Calculated properties

Task: estimate the transition-state theory on r2SCAN+rVV10 result for the etch step (*O)Si(OH)3 + H2O(g) → *OH + Si(OH)4(g) (H2O breaking the last Si-O back bond; once the site has reacted with 2 H2O) on α-cristobalite SiO2(101) at 4.9 NH2/nm² (1.63 nm² slab model) (remark: this method missed its lab check on barriers; a lower path may exist; the surface is metastable, as it has a lower form).
Answer: log10 of the reaction rate per free site in s⁻¹ from the gas phase at 1 Torr and 25 °C -16.3, log10 of the reaction rate per free site in s⁻¹ from the gas phase at 1 Torr and 250 °C -8.9, log10 of the reaction rate per free site in s⁻¹ from the gas phase at 1 Torr and 600 °C -4.9, log10 of the rate constant in s⁻¹ for reaction from the adsorbed state at 25 °C -16.0, log10 of the rate constant in s⁻¹ for reaction from the adsorbed state at 250 °C -3.8 and log10 of the rate constant in s⁻¹ for reaction from the adsorbed state at 600 °C 2.6